Relaxed structures from a DFT study of P on N's site at the threading screw (c-type) dislocation in AlN (P63mc)

They can include metastable forms and reference structures, such as a clean host or a free molecule. Learned potentials proposed many of the starting structures, and made any amorphous part.

The defect in the dipole's cell (Al336N335P, charge -2), relaxed in r2SCAN:
672
Lattice="17.0646 -18.8737 2.4891 20.2065 18.8737 -2.4891 0 0 9.9566" pbc="T T T"
N 26.636 11.697 -1.444
N 15.845 14.326 -1.354
N 17.374 11.671 -1.342
N 23.54 11.713 -1.259
N 20.449 11.703 -1.224
N 18.902 14.413 -1.136
N 21.998 14.414 -1.081
Al 14.232 9.875 -1.006
Al 26.663 9.885 -0.905
N 20.443 17.118 -0.851
Al 15.8 7.218 -0.811
Al 25.093 7.216 -0.77
Al 17.347 9.887 -0.766
Al 15.795 12.546 -0.836
Al 20.443 9.899 -0.663
Al 23.548 9.905 -0.709
Al 25.111 12.584 -0.701
Al 18.895 7.194 -0.641
Al 21.995 7.206 -0.623
Al 18.888 12.596 -0.645
Al 21.996 12.596 -0.598
Al 17.323 15.291 -0.568
Al 17.348 4.504 -0.538
Al 23.56 4.525 -0.506
Al 20.452 4.502 -0.446
Al 20.439 15.289 -0.432
Al 18.914 1.811 -0.203
Al 22.033 1.81 -0.186
Al 25.154 1.89 -0.233
N 4.915 4.506 -0.123
Al 1.796 0.888 0.043
Al 17.329 -0.876 0.121
Al 20.455 -0.877 0.127
Al 4.892 0.883 0.065
Al 32.781 0.912 0.07
Al 35.956 0.888 0.054
N 32.821 4.507 0.107
N 7.979 4.609 0.096
Al 14.132 -0.919 0.211
Al 23.585 -0.871 0.204
Al 7.935 0.926 0.239
N 9.331 2.071 0.166
N 28.115 -2.135 0.368
N 9.595 7.195 0.418
Al 15.778 -3.573 0.505
Al 6.449 3.593 0.471
Al 25.089 -3.614 0.625
Al 26.683 -1.051 0.565
N 29.662 4.431 0.584
N 11.156 4.495 0.598
N 11.151 9.871 0.576
N 29.801 -4.561 0.726
Al 11.059 1.494 0.672
Al 31.274 3.493 0.74
Al 12.671 -3.525 0.822
Al 7.975 6.341 0.816
N 12.705 7.192 0.777
N 28.174 7.185 0.82
Al 9.443 3.764 0.883
N 14.257 9.879 0.895
Al 26.606 -6.353 0.956
N 7.974 -4.478 1.035
N 31.495 -1.955 1.04
Al 29.729 -1.351 0.977
N 12.869 1.956 1.049
N 26.627 9.882 0.995
Al 28.132 -3.787 1.09
N 14.277 4.547 1.113
N 26.575 4.468 1.092
N 15.813 7.202 1.089
N 25.059 7.199 1.124
N 17.357 9.894 1.133
N 15.811 12.58 1.061
Al 11.13 -6.28 1.16
N 9.558 -1.737 1.205
Al 29.758 6.233 1.188
Al 11.114 6.295 1.182
N 20.441 9.903 1.237
N 23.529 9.908 1.191
N 25.086 12.603 1.201
Al 9.567 -8.986 1.281
Al 29.749 -6.332 1.311
N 4.895 -4.466 1.32
N 18.893 7.184 1.26
N 21.98 7.193 1.279
Al 12.671 8.987 1.339
N 18.899 12.612 1.255
N 21.99 12.612 1.301
N 17.35 15.321 1.328
N 17.34 4.471 1.361
N 23.519 4.477 1.398
Al 28.216 8.963 1.422
Al 8.011 -6.298 1.526
Al 9.562 -3.619 1.495
N 6.426 -1.77 1.506
N 34.398 -1.734 1.544
N 20.43 4.476 1.455
Al 14.229 11.674 1.487
N 20.446 15.312 1.467
Al 31.324 -3.675 1.61
N 3.344 -1.763 1.634
N 15.766 1.747 1.599
Al 28.099 3.487 1.569
Al 12.702 3.674 1.57
Al 14.234 6.339 1.59
Al 26.646 6.277 1.587
Al 15.788 9 1.63
Al 26.648 11.649 1.637
N 24.967 1.726 1.671
N 18.87 1.768 1.698
N 21.952 1.764 1.717
Al 25.097 8.984 1.693
Al 17.339 11.687 1.739
Al 15.776 14.377 1.712
Al 17.334 6.295 1.826
Al 18.891 8.99 1.799
Al 21.995 8.995 1.824
Al 23.547 11.69 1.819
Al 6.462 -3.607 1.892
N 1.799 0.931 1.943
N 35.955 0.943 1.948
Al 15.772 3.605 1.932
Al 20.442 6.295 1.921
Al 23.549 6.295 1.858
Al 20.439 11.695 1.852
Al 18.875 14.396 1.939
Al 3.348 -3.594 2.044
N 17.309 -0.929 2.016
N 20.431 -0.927 2.029
N 4.899 0.933 1.97
N 32.75 1.023 2.004
Al 25.089 3.577 1.986
Al 21.991 14.387 1.995
N 14.102 -0.974 2.132
N 23.545 -0.951 2.113
Al 32.78 -0.885 2.141
N 7.939 0.94 2.102
N 27.842 1.711 2.08
Al 18.883 3.601 2.097
Al 21.99 3.599 2.114
Al 7.881 -0.888 2.207
Al 10.678 -0.733 2.188
Al 29.246 0.561 2.242
Al 14.137 0.946 2.202
Al 20.428 17.079 2.226
N 18.872 -14.37 2.294
N 18.876 -3.608 2.29
N 21.987 -3.62 2.337
Al 1.786 -0.903 2.331
Al 4.885 -0.909 2.309
Al 35.939 -0.895 2.304
N 15.751 -14.36 2.353
N 15.758 -3.612 2.401
N 26.628 -1.083 2.406
Al 17.317 0.912 2.36
Al 20.421 0.912 2.411
Al 23.477 0.902 2.445
N 10.962 0.985 2.423
N 6.47 3.619 2.376
N 17.32 -11.679 2.483
N 20.428 -11.678 2.475
N 18.877 -8.984 2.519
N 17.323 -6.292 2.5
N 20.431 -6.295 2.468
N 25.086 -3.675 2.527
Al 26.376 0.77 2.495
N 14.205 -11.665 2.64
N 23.522 -11.653 2.612
N 15.771 -8.991 2.614
N 21.979 -8.984 2.572
N 23.538 -6.321 2.588
Al 3.347 1.784 2.641
N 14.213 -6.329 2.684
N 12.642 -3.676 2.727
Al 15.75 -1.764 2.745
Al 18.879 -1.778 2.699
Al 21.986 -1.788 2.748
Al 34.384 1.793 2.663
N 9.549 3.689 2.742
N 31.298 3.695 2.662
N 8.02 6.319 2.716
Al 17.311 -15.288 2.818
Al 20.416 -15.294 2.827
N 25.096 -9.009 2.767
Al 6.429 1.783 2.759
Al 14.202 -15.286 2.941
N 11.074 -11.674 2.937
N 12.644 -8.98 2.854
N 26.644 -6.352 2.856
Al 25.058 -1.854 2.949
N 29.737 -1.201 2.874
Al 18.872 -12.595 3.007
Al 17.333 -4.474 2.984
Al 20.431 -4.477 2.954
N 28.182 -3.742 2.972
Al 9.49 1.842 3.039
Al 4.904 4.484 2.953
Al 15.77 -12.59 3.085
Al 21.966 -12.59 3.075
Al 17.332 -9.894 3.128
Al 20.423 -9.89 3.111
Al 18.882 -7.182 3.083
Al 21.97 -7.186 3.133
N 11.083 -6.294 3.061
Al 23.519 -4.507 3.077
Al 32.885 4.548 3.141
N 11.154 6.27 3.082
N 29.75 6.36 3.081
Al 23.509 -9.878 3.244
N 9.529 -8.984 3.179
Al 15.792 -7.199 3.188
N 29.779 -6.323 3.21
Al 14.247 -4.533 3.177
Al 7.973 4.516 3.227
N 12.703 8.964 3.239
Al 12.66 -12.588 3.303
Al 14.227 -9.886 3.291
Al 25.064 -7.213 3.33
Al 12.734 -1.955 3.318
Al 31.359 1.974 3.272
N 28.187 9.007 3.323
N 7.952 -6.324 3.426
Al 26.589 -4.553 3.391
N 9.422 -3.721 3.365
Al 28.187 -1.915 3.394
N 28.099 3.863 3.443
N 14.26 11.664 3.385
Al 26.629 -9.888 3.502
Al 12.678 -7.197 3.458
N 31.329 -3.596 3.503
N 12.67 3.518 3.468
N 14.246 6.268 3.484
N 26.582 6.373 3.481
Al 9.561 7.185 3.49
N 15.805 8.972 3.528
N 26.629 11.683 3.538
Al 11.116 -9.901 3.579
Al 28.183 -7.205 3.632
Al 29.753 4.573 3.641
N 25.066 9.018 3.591
N 17.363 11.677 3.636
N 15.833 14.367 3.601
Al 11.101 -4.51 3.653
Al 11.071 4.49 3.695
N 17.344 6.268 3.724
N 18.899 8.978 3.698
N 21.986 8.995 3.724
Al 11.118 9.88 3.656
N 23.539 11.713 3.719
Al 9.562 -7.211 3.809
Al 29.731 -4.529 3.811
N 6.425 -3.573 3.802
N 10.966 -1.38 3.791
N 29.739 1.292 3.802
N 15.785 3.562 3.823
N 20.436 6.278 3.82
N 23.521 6.289 3.757
N 20.448 11.699 3.754
N 18.904 14.403 3.841
N 3.335 -3.566 3.944
N 25.056 3.568 3.872
Al 12.66 7.185 3.867
Al 28.209 7.2 3.891
N 22.001 14.414 3.897
N 32.804 -0.816 4.049
Al 27.98 2.027 4.007
N 18.882 3.574 3.995
N 21.973 3.574 4.013
Al 14.224 9.879 3.973
Al 7.962 -4.595 4.149
N 7.904 -0.87 4.055
N 14.129 0.867 4.118
Al 26.657 9.88 4.075
Al 15.785 12.573 4.129
N 20.457 17.112 4.127
Al 9.287 -2.056 4.194
Al 31.12 -1.76 4.155
N 1.79 -0.873 4.231
N 4.878 -0.875 4.208
N 35.952 -0.864 4.2
Al 14.198 4.486 4.166
Al 26.598 4.619 4.182
Al 15.775 7.19 4.166
Al 25.084 7.232 4.211
Al 17.336 9.885 4.209
N 26.475 0.766 4.348
N 17.309 0.878 4.253
N 20.418 0.881 4.31
N 23.487 0.87 4.341
Al 12.472 1.769 4.283
Al 18.884 7.191 4.336
Al 20.44 9.896 4.314
Al 23.544 9.908 4.269
Al 18.887 12.59 4.333
Al 25.111 12.586 4.277
Al 4.893 -4.501 4.397
Al 17.316 4.495 4.437
Al 21.991 7.201 4.355
Al 21.996 12.596 4.38
Al 17.331 15.279 4.411
N 3.388 1.813 4.541
Al 20.436 4.502 4.53
Al 23.546 4.506 4.468
Al 20.443 15.285 4.545
Al 6.426 -1.809 4.641
N 15.813 -1.818 4.641
N 18.899 -1.808 4.598
N 22.004 -1.816 4.648
Al 34.339 -1.779 4.589
Al 15.713 1.805 4.619
N 34.49 1.86 4.553
N 20.427 -15.259 4.727
N 17.317 -15.249 4.717
Al 3.337 -1.804 4.718
N 6.521 1.807 4.66
N 14.206 -15.227 4.833
N 25.109 -1.866 4.833
Al 18.864 1.812 4.771
Al 21.97 1.818 4.818
Al 25.056 1.818 4.781
N 18.88 -12.572 4.907
N 17.339 -4.499 4.883
N 20.445 -4.498 4.855
N 9.703 1.851 4.897
N 4.943 4.499 4.856
N 15.77 -12.558 4.983
N 21.985 -12.572 4.976
N 17.335 -9.886 5.027
N 20.437 -9.883 5.012
N 18.889 -7.189 4.984
N 21.992 -7.194 5.034
N 23.554 -4.52 4.979
Al 1.821 0.89 5.02
Al 36.003 0.901 5.016
N 32.952 4.691 5.033
Al 17.306 -17.081 5.116
N 23.54 -9.882 5.143
N 15.795 -7.213 5.086
N 14.274 -4.601 5.073
Al 17.356 -0.878 5.089
Al 20.451 -0.879 5.107
Al 4.934 0.88 5.054
Al 32.984 0.961 5.143
N 31.649 2.192 5.123
N 8.059 4.509 5.118
N 12.661 -12.511 5.188
N 14.218 -9.857 5.188
N 25.102 -7.214 5.228
N 12.916 -2.064 5.152
Al 14.312 -0.923 5.237
Al 23.555 -0.879 5.19
Al 8.128 0.919 5.167
N 26.663 -4.532 5.281
N 28.342 -1.811 5.309
Al 15.769 -14.384 5.436
Al 18.87 -14.392 5.373
N 26.661 -9.899 5.401
N 12.655 -7.184 5.359
Al 18.897 -3.572 5.37
Al 21.995 -3.576 5.418
Al 26.663 -0.896 5.384
N 9.609 7.187 5.387
N 11.099 -9.854 5.476
N 28.221 -7.217 5.53
Al 20.438 -6.274 5.548
Al 15.8 -3.589 5.467
Al 6.476 3.576 5.466
N 29.781 4.618 5.523
Al 17.333 -11.69 5.561
Al 20.425 -11.688 5.554
Al 18.885 -8.982 5.597
Al 17.346 -6.279 5.574
N 11.091 -4.488 5.554
Al 25.085 -3.592 5.634
Al 11.182 -1.5 5.646
Al 29.883 1.588 5.582
N 11.179 4.494 5.588
N 11.151 9.873 5.554
Al 14.234 -11.664 5.71
Al 23.511 -11.676 5.701
Al 15.799 -8.994 5.692
Al 21.975 -8.98 5.654
N 9.537 -7.184 5.709
Al 23.533 -6.287 5.672
N 29.788 -4.529 5.702
Al 25.078 -8.994 5.847
Al 14.272 -6.339 5.775
Al 9.579 3.52 5.805
Al 31.456 3.882 5.794
Al 8.016 6.287 5.787
N 12.701 7.183 5.763
N 28.176 7.237 5.798
Al 12.681 -8.981 5.929
Al 26.633 -6.302 5.932
Al 12.802 -3.765 5.857
N 28.115 2.065 5.899
N 14.254 9.876 5.871
Al 11.126 -11.657 6.007
Al 28.192 -3.571 6.001
N 9.373 -1.954 6.007
N 14.266 4.482 6.048
N 26.53 4.62 6.04
N 26.632 9.921 5.975
N 15.825 12.557 6.028
Al 11.127 -6.296 6.123
N 7.962 -4.542 6.053
N 31.342 -1.797 6.117
N 15.805 7.185 6.061
N 25.052 7.249 6.107
N 17.357 9.881 6.108
N 12.688 1.737 6.214
Al 11.112 6.277 6.171
Al 29.786 6.35 6.198
N 18.893 7.183 6.236
N 20.44 9.905 6.215
N 23.526 9.927 6.168
N 18.903 12.605 6.234
N 25.095 12.62 6.177
Al 9.568 -8.988 6.255
Al 29.734 -6.3 6.295
N 4.895 -4.462 6.298
N 17.342 4.476 6.339
N 21.976 7.204 6.254
Al 12.671 8.982 6.317
N 21.993 12.617 6.28
N 17.362 15.305 6.319
Al 28.179 3.791 6.431
N 20.438 4.479 6.432
N 23.517 4.503 6.364
Al 28.218 9.006 6.406
N 20.456 15.311 6.445
Al 8.006 -6.338 6.527
Al 9.54 -3.678 6.522
Al 31.303 -3.623 6.522
N 34.425 -1.77 6.491
N 6.473 -1.742 6.538
N 15.821 1.776 6.522
Al 12.682 3.617 6.504
Al 14.229 6.297 6.544
Al 14.229 11.672 6.455
N 3.361 -1.761 6.62
Al 26.638 6.359 6.608
Al 15.784 8.989 6.602
Al 26.668 11.693 6.617
Al 29.873 -0.921 6.744
N 18.901 1.774 6.672
N 22.008 1.78 6.715
N 25.122 1.823 6.653
Al 25.096 9.022 6.678
Al 17.346 11.67 6.715
Al 15.806 14.324 6.702
Al 17.335 6.297 6.803
Al 23.548 6.318 6.83
Al 18.893 8.988 6.776
Al 21.996 9.004 6.802
Al 20.444 11.695 6.831
Al 23.553 11.705 6.798
Al 6.468 -3.603 6.872
N 1.837 0.93 6.921
N 4.948 0.933 6.949
N 36.032 0.941 6.919
Al 15.781 3.611 6.91
Al 20.445 6.298 6.898
Al 18.89 14.388 6.919
N 17.35 -17.047 7.012
Al 3.353 -3.593 7.026
N 17.353 -0.926 6.995
N 20.458 -0.919 7.007
N 33.064 0.93 6.988
Al 25.118 3.666 6.954
Al 22.002 14.391 6.974
N 14.305 -0.939 7.104
N 23.574 -0.911 7.083
Al 32.886 -0.892 7.118
N 8.152 0.977 7.087
Al 26.905 1.152 7.11
Al 18.894 3.606 7.072
Al 22.009 3.615 7.099
Al 8.103 -0.946 7.151
Al 11.586 0.708 7.19
N 30.138 0.837 7.203
Al 14.375 0.886 7.218
Al 20.447 17.079 7.203
N 18.892 -14.367 7.273
N 15.786 -14.345 7.335
N 18.893 -3.604 7.27
N 22.004 -3.602 7.317
Al 1.802 -0.903 7.31
Al 4.923 -0.908 7.292
N 26.713 -0.884 7.276
Al 35.957 -0.898 7.271
Al 17.365 0.916 7.336
N 20.443 -6.291 7.447
N 15.782 -3.613 7.374
N 11.272 -1.007 7.413
Al 20.467 0.919 7.387
Al 23.615 0.945 7.4
N 6.493 3.616 7.361
N 17.338 -11.669 7.461
N 20.444 -11.68 7.455
N 18.888 -8.982 7.498
N 17.337 -6.29 7.475
N 25.114 -3.603 7.525
N 23.549 -11.68 7.597
N 14.245 -11.606 7.61
N 15.788 -8.971 7.592
N 21.993 -8.986 7.553
N 23.552 -6.3 7.571
Al 3.379 1.784 7.617
N 31.353 3.747 7.638
N 25.103 -9.007 7.744
N 14.232 -6.31 7.676
N 12.698 -3.69 7.717
Al 18.91 -1.773 7.682
Al 22.023 -1.763 7.725
Al 6.504 1.766 7.695
Al 34.51 1.8 7.688
Al 31.547 1.886 7.706
N 9.608 3.674 7.71
N 8.034 6.329 7.678
Al 17.332 -15.285 7.798
Al 20.436 -15.294 7.805
N 12.657 -8.953 7.83
N 26.654 -6.337 7.823
Al 15.822 -1.779 7.766
Al 14.227 -15.254 7.904
N 11.104 -11.611 7.914
Al 20.448 -4.47 7.932
N 28.207 -3.665 7.887
Al 25.15 -1.725 7.868
Al 4.916 4.477 7.935
Al 18.884 -12.593 7.986
N 11.088 -6.263 8.025
Al 17.35 -4.475 7.959
Al 12.759 -1.849 8.03
Al 15.785 -12.573 8.057
Al 21.98 -12.598 8.057
Al 17.342 -9.887 8.107
Al 20.433 -9.889 8.09
Al 18.892 -7.179 8.061
Al 21.984 -7.18 8.111
Al 23.545 -4.473 8.054
N 11.159 6.291 8.073
N 29.766 6.35 8.092
Al 23.524 -9.892 8.22
N 9.534 -8.948 8.158
Al 15.807 -7.186 8.174
N 29.77 -6.31 8.194
Al 14.277 -4.513 8.205
N 28.137 3.846 8.225
Al 8.002 4.53 8.156
Al 32.906 4.543 8.173
N 12.709 8.972 8.217
Al 12.719 -12.482 8.293
Al 14.246 -9.848 8.271
Al 25.075 -7.205 8.301
Al 26.623 -4.529 8.328
Al 9.522 1.951 8.291
N 28.188 9.004 8.305
Al 12.685 -7.174 8.431
N 7.991 -6.259 8.423
N 31.387 -3.689 8.414
N 9.572 -3.52 8.42
N 12.823 3.72 8.373
N 14.287 6.322 8.445
N 14.274 11.65 8.355
Al 26.632 -9.897 8.478
Al 28.104 -1.898 8.473
N 26.594 6.346 8.497
Al 9.563 7.188 8.473
N 15.82 8.985 8.503
Al 11.127 -9.853 8.561
Al 28.182 -7.202 8.612
N 29.826 -1.222 8.614
Al 29.739 4.499 8.615
N 25.072 9.018 8.574
Al 11.119 9.871 8.634
Al 11.171 -4.491 8.652
Al 11.144 4.505 8.656
N 17.357 6.276 8.705
N 23.518 6.301 8.729
N 18.906 8.979 8.677
N 21.987 8.999 8.703
Al 9.579 -7.18 8.801
Al 29.741 -4.504 8.773
N 6.453 -3.555 8.763
N 11.287 1.367 8.782
N 15.818 3.575 8.819
N 25.056 3.622 8.843
N 20.443 6.279 8.798
Al 12.678 7.198 8.833
N 3.351 -3.563 8.925
Al 28.218 7.185 8.876
N 32.911 -0.863 8.992
N 18.904 3.574 8.972
N 21.992 3.581 8.997
Al 8.04 -4.484 9.11
N 8.111 -0.863 9.066
N 14.351 0.868 9.063
Al 26.708 4.502 9.137
Al 31.446 -1.97 9.157
Al 9.77 -1.767 9.224
N 1.809 -0.874 9.209
N 4.93 -0.873 9.185
N 35.975 -0.867 9.173
Al 29.706 0.692 9.174
N 17.374 0.88 9.235
Al 12.964 2.051 9.195
Al 14.28 4.591 9.165
N 20.465 0.882 9.284
N 23.6 0.887 9.291
Al 4.921 -4.485 9.374
P 27.313 1.101 9.396
N 3.354 1.814 9.515
Al 6.527 -1.8 9.56
N 18.886 -1.802 9.582
N 22.019 -1.8 9.627
Al 34.396 -1.789 9.596
N 6.439 1.824 9.589
N 31.243 1.819 9.591
N 34.397 1.822 9.586
N 20.443 -15.259 9.705
N 17.335 -15.249 9.7
Al 3.368 -1.8 9.689
N 15.743 -1.802 9.667
Al 15.823 1.81 9.66
N 14.227 -15.231 9.812
N 20.441 -4.49 9.832
N 25.136 -1.844 9.786
N 18.884 -12.569 9.886
N 17.319 -4.489 9.862
N 12.562 -1.849 9.887
N 15.776 -12.55 9.958
N 21.99 -12.577 9.956
N 17.329 -9.874 10.007
N 20.434 -9.882 9.99
N 18.881 -7.182 9.963
N 21.986 -7.193 10.009
N 23.548 -4.518 9.952
Al 17.349 -17.083 10.099
N 23.535 -9.887 10.117
N 15.773 -7.182 10.071
N 14.198 -4.503 10.095
N 12.68 -12.512 10.193
N 14.217 -9.849 10.171
N 25.086 -7.237 10.2
N 26.631 -4.619 10.229
N 12.642 -7.174 10.329
Al 18.887 -3.57 10.347
Al 15.781 -14.375 10.407
Al 18.882 -14.389 10.351
N 26.66 -9.901 10.379
Al 21.995 -3.57 10.392
Al 17.335 -11.683 10.539
Al 20.428 -11.688 10.532
N 11.1 -9.851 10.459
N 28.218 -7.229 10.514
Al 20.433 -6.27 10.524
N 11.07 -4.49 10.546
Al 18.883 -8.977 10.575
Al 21.973 -8.98 10.628
Al 17.336 -6.27 10.557
Al 23.528 -6.291 10.644
Al 14.246 -11.656 10.7
Al 23.516 -11.679 10.67
Al 15.791 -8.975 10.674
N 9.54 -7.177 10.698
Al 14.233 -6.285 10.749
Al 25.069 -9.008 10.823
Al 12.679 -8.97 10.911
Al 11.131 -11.659 10.998
N 17.312 -17.055 11.999
